formula	symmetry	case	method	remark	result
o-Hf$_{0.5}$Zr$_{0.5}$O$_2$(100) on a-SiO$_2$	-	Zr atom (bonded to 6 O at 1.99 to 2.61 Å and 1 Cl at 3.13 Å; bonded to the added Cl; 1.5 Å into the orthorhombic Hf0.5Zr0.5O2 from the interface) at an O vacancy with added Cl (charge +3; 0.5 Å into the amorphous SiO2 from the interface) in a stack	PBEsol ΔSCF on HSE06 geometries	atoms' shifts narrowly missed their lab check; one small model of the interface; the alloy is an ordered stand-in; a final state kept from drawing electrons into an empty level	E$_B$(Zr 3d, with defect) − E$_B$(Zr 3d, same atom without defect) 0.65 eV; Zr 3d ΔBE, initial-state part (with defect minus without, same atom) 0.70 eV; screening part of the defect-induced Zr 3d core-level shift (same atom, with vs. without the defect) -0.05 eV
monoclinic zirconium(IV) oxide	-	point defect Os$_{\mathrm{Zr}}$, charge -2, atom: Zr with 7 O at 2.03 to 2.45 Å and 1 Os at 2.79 Å, 2.8 Å from the defect	r2SCAN ΔSCF	such values missed their lab check, which had only other elements	Zr 3d core-electron binding energy shift (ΔCEBE) relative to the pristine lattice -1.10 eV; initial-state Zr 3d binding-energy shift with respect to the pristine crystal -0.61 eV; ΔE$_B$(Zr 3d) due to final-state effects (vs. the pristine host) -0.49 eV
monoclinic HfO2	P21/c	Lu on Hf's site next to Zr on Hf's site, charge -1, atom: Zr with 7 O at 2.00 to 2.28 Å, part of the defect	r2SCAN ΔSCF	such values missed their lab check, which had only other elements	Zr 3d XPS chemical shift vs. Zr on the Hf site (q = 0) -0.28 eV; Zr 3d initial-state CLS vs. Zr_Hf (q = 0) -0.32 eV; final-state screening term in ΔE$_B$(Zr 3d) relative to Zr_Hf(q = 0) 0.04 eV